Q: What does PBEsol give for the band of the O-H stretch of weakly hydrogen-bonded OH bonded to Si (the lower in wavenumber of 2 such; 2 modes per cell) at the reacting site before the step O-H* + SiMe3(OEt) → O-SiMe2(OEt)* + CH4 on (101)-oriented alpha-cristobalite SiO2 with 4.9 Q3 Si-OH surface sites per nm² (1.6 nm² cell) (remark: such values missed their lab check in r2SCAN+rVV10)?
A: The harmonic vibrational frequency (intensity-weighted average) is 3491 cm⁻¹.